clean Mo(110) surface, reaction C3H9Si* + H2 → C3H10Si + H* at a full inhibitor layer of (diethylamino)trimethylsilane (bound by SiMe3(NEt2) → C4H10N* + SiC3H9*; 1.3 per nm²), 1.54 nm² periodic slab model
functional: rev-vdW-DF2//r²SCAN+rVV10
remark: r2SCAN+rVV10 missed its lab check on layers' densities and losses
reaction energy including product desorption, relative to the separated reactants: 0.55 eV

clean W(110) surface, reaction MoCl5 → MoCl4* + Cl* at a full inhibitor layer of pinacolborane (bound by HBpin → BC6H12O2* + ½ H2; 2.7 per nm²), 1.48 nm² periodic slab model
functional: rev-vdW-DF2//r²SCAN+rVV10
remark: not checked against measurements; the inhibitors move aside, over an unknown barrier
reaction energy before product desorption, relative to the separated reactants: -3.39 eV

amorphous MoO3 with 4.1 OH per nm² (a model of molybdenum's native oxide), reaction [C4H9O3P]H* + Ru(EtCp)2 → [C4H9O3P]Ru(EtCp)* + EtCpH (Ru(EtCp)2 = bis(ethylcyclopentadienyl)ruthenium) at a full inhibitor layer of butylphosphonic acid (bound by BuPO3H2 + OH* → PC4H10O3* + H2O; 3.4 per nm²), less one molecule per cell,, 1.46 nm² cell
functional: r²SCAN+rVV10
remark: not checked against measurements; may be too low, as electrons probably enter the slab's coarsely sampled conduction band; one patch of a glass that a learned potential made; the reference layer relaxed to a lower form
reaction energy before product desorption, relative to the separated reactants: 0.04 eV
reaction energy including product desorption, relative to the separated reactants: 1.80 eV

amorphous-like RuO2 layer on Ru(0001) with 3.8 surface OH per nm² (modelling Ru's native oxide), reaction O-H* + Hf(NMe2)4 → O-Hf(NMe2)3* + HNMe2 (Hf(NMe2)4 = tetrakis(dimethylamido)hafnium) at a full inhibitor layer of bis(dimethylamino)dimethylsilane (bound by SiMe2(NMe2)2 + H* → SiC4H12N* + C2H7N; 1.9 per nm²), 1.57 nm² periodic slab model
functional: r²SCAN+rVV10
remark: not checked against measurements; one patch of a glass that a learned potential made
reaction energy before product desorption, relative to the separated reactants: -1.41 eV
reaction energy including product desorption, relative to the separated reactants: -1.89 eV

clean TiN(100) surface, reaction Si2Cl6 → Si(SiCl3)Cl2* + Cl* at a full inhibitor layer of butanethiol (bound by BuSH → C4H9S* + ½ H2; 5.6 per nm²), less one molecule per cell,, 1.78 nm² periodic slab model
functional: rev-vdW-DF2//r²SCAN+rVV10
remark: not checked against measurements; a product has no bond to the surface, and might desorb; includes a rearrangement of the surface; other bonds change too; the inhibitors move aside, over an unknown barrier; the reference layer relaxed to a lower form
reaction energy before product desorption, relative to the separated reactants: 0.03 eV

Cu2O(100) with 5.6 bridging OH/nm² (model of native copper oxide), reaction Si(nPr)(OMe)3 → Si(nPr)(OMe)2* + OMe* (with one of the surface's OH pulled off it and onto the Si in the product's settled form, so that the unit has no bond to the surface; Si(nPr)(OMe)3 = trimethoxy(propyl)silane), 1.43 nm² periodic slab model
functional: HSE06-D3(BJ)//r²SCAN+rVV10
remark: not checked against measurements; a product has no bond to the surface, and might desorb
ΔE_rxn (separated reactants → adsorbed products, surface annealed): -1.29 eV

bare C54-phase TiSi2(001), reaction C4H12NSi* → CH3* + C3H9NSi* at a full inhibitor layer of bis(dimethylamino)dimethylsilane (bound by SiMe2(NMe2)2 → SiC4H12N* + C2H6N*; 1.3 per nm²), 1.57 nm² periodic slab model
functional: r²SCAN+rVV10
remark: this method missed its lab check on layers' densities and losses; the products may lie far above their lowest places; the slab has a lower form
ΔE_rxn (adsorbed products): 0.44 eV

a-HfO2 with an OH site density of 6.7 sites/nm², reaction Mo(NMe2)4 → Mo(NMe2)3* + NMe2* (Mo(NMe2)4 = tetrakis(dimethylamido)molybdenum), 1.19 nm² periodic slab model
functional: optB88-vdW//r²SCAN+rVV10
remark: not checked against measurements; one patch of a glass that a learned potential made; other bonds change too
ΔE_rxn (separated reactants → adsorbed products, surface annealed): -0.32 eV

GaN(0001), with OH on three in four of the top Ga atoms and H2O on the rest, reaction O-H* + MoF6 → O-MoF5* + HF, 1.05 nm² cell
functional: rev-vdW-DF2//r²SCAN+rVV10
remark: not checked against measurements; the polar slab has an unscreened field; the slab has a lower form
reaction energy before product desorption, relative to the separated reactants: -1.06 eV
reaction energy including product desorption, relative to the separated reactants: -0.22 eV
reaction energy between isolated reactants and isolated products, surface annealed: -0.68 eV
by-product desorption energy: 0.84 eV

bare Cu(111), reaction [C7H5O2]* + HfCl4 → Cl* + [C7H5O2]HfCl3* at a full inhibitor layer of benzoic acid (bound by PhCOOH → C7H5O2* + ½ H2; 5.4 per nm²), 1.48 nm² cell
functional: optB88-vdW//r²SCAN+rVV10
remark: not checked against measurements; a chelated product may be lower; includes a rearrangement of the surface
reaction energy before product desorption, relative to the separated reactants: -0.57 eV

clean NiAl(110) surface, reaction Ru(EtCp)2 → Ru(EtCp)* + EtCp* (Ru(EtCp)2 = bis(ethylcyclopentadienyl)ruthenium), 0.92 nm² periodic slab model
functional: rev-vdW-DF2//r²SCAN+rVV10
remark: not checked against measurements
ΔE_rxn (separated reactants → adsorbed products, surface annealed): -0.26 eV

clean Ru(0001) surface, reaction Ru(EtCp)2 → C14H17Ru* + H* (by C-H scission; Ru(EtCp)2 = bis(ethylcyclopentadienyl)ruthenium) at a full inhibitor layer of pinacolborane (bound by HBpin → BC6H12O2* + ½ H2; 2.5 per nm²), less one molecule per cell,, 1.57 nm² periodic slab model
functional: rev-vdW-DF2//r²SCAN+rVV10
remark: not checked against measurements; a spectator ligand has slipped on or left its metal
reaction energy before product desorption, relative to the separated reactants: -0.76 eV

hydrogen-passivated Si0.5Ge0.5(100)-(2×1) surface with a single H on every dimer atom, reaction Si-H* + MoCl5 → Si-MoCl4* + HCl, 1.22 nm² periodic slab model
functional: HSE06-D3(BJ)//r²SCAN+rVV10 with a ωB97M-V cluster correction
remark: not checked against measurements; one random arrangement of the alloy
reaction energy before product desorption, relative to the separated reactants: -1.10 eV
reaction energy including product desorption, relative to the separated reactants: -0.80 eV
by-product desorption energy: 0.30 eV

a-Al2O3 with an OH site density of 7.2 sites/nm², reaction C10H23Si* + H2 → C10H24Si + H* at a full inhibitor layer of (dimethylamino)dimethyl(octyl)silane (bound by SiMe2(nOct)(NMe2) + H* → SiC10H23* + C2H7N; 2.7 per nm²), 1.11 nm² periodic slab model
functional: rev-vdW-DF2//r²SCAN+rVV10
remark: r2SCAN+rVV10 missed its lab check on layers' densities and losses; one patch of a glass that a learned potential made; the slab has a lower form
reaction energy before product desorption, relative to the separated reactants: 0.95 eV
reaction energy including product desorption, relative to the separated reactants: 1.85 eV
by-product desorption energy: 0.90 eV

bare NiSi(010) slab cut from the Pnma cell with b as its shortest edge, reaction Hf(NMe2)4 → Hf(NMe2)3* + NMe2* (Hf(NMe2)4 = tetrakis(dimethylamido)hafnium) at a full inhibitor layer of aniline (bound by aniline → C6H6N* + H*; 2.7 per nm²), less one molecule per cell,, 1.13 nm² periodic slab model
functional: r²SCAN+rVV10
remark: not checked against measurements; the slab has a lower form
reaction energy before product desorption, relative to the separated reactants: -1.40 eV

amorphous InGaZnO4 with 6.9 OH per nm², reaction Ru(PhEt)(Et-chd) → Ru(PhEt)* + Et-chd (Ru(PhEt)(Et-chd) = (1-ethyl-1,4-cyclohexadiene)(ethylbenzene)ruthenium), 1.16 nm² cell
functional: rev-vdW-DF2//r²SCAN+rVV10
remark: not checked against measurements; one patch of a glass that a learned potential made; the slab has a lower form
reaction energy before product desorption, relative to the separated reactants: -0.28 eV
reaction energy including product desorption, relative to the separated reactants: 0.45 eV
reaction energy between isolated reactants and isolated products, surface annealed: 0.26 eV
by-product desorption energy: 0.73 eV